Calculated properties

an extra Ni atom in amorphous MgSiO3, charge +2, Fermi level at mid-gap, mean over cells' lowest sites by HSE06 on r²SCAN geometries (remark: not checked against measurements; a learned potential made the glass; the glass settled further in some cells) -> solution energy (against a free Ni atom) -2.85 eV
α-Al2O3, C–Ca defect pair (C_Al–Ca_Al), charge +1, spin 1/2, about C1 symmetry, nucleus: O with 2 Al at 1.80 to 1.83 Å and 1 Ca at 2.08 Å, with the most spin by r²SCAN on HSE06 geometries (remark: a lower, rearranged state exists; in a test radical the isotropic part was over 25% off the all-electron value) -> isotropic ¹⁷O hyperfine coupling a -107 MHz, axial ¹⁷O hyperfine coupling b (A∥ = a + 2b) -97.9 MHz
N5Ta4 (I4/m), migration of the Mo interstitial by HSE06 on r²SCAN geometries (remark: not checked against measurements; a hybrid on so coarse a k-mesh is unreliable in a metal) -> migration barrier (in all three dimensions) 5.06 eV
BAs:Ge (F-43m, [Ge] = 1.1×10²¹ cm⁻³, 3.12% of the B sublattice), periodically repeated neutral dopants, lattice constants fixed at the undoped r2SCAN values, no SOC by LAK on r²SCAN geometries (remark: the same calculation in HSE06 missed its lab check) -> calculated change in the band gap on doping (between the host-like band edges) -0.086 eV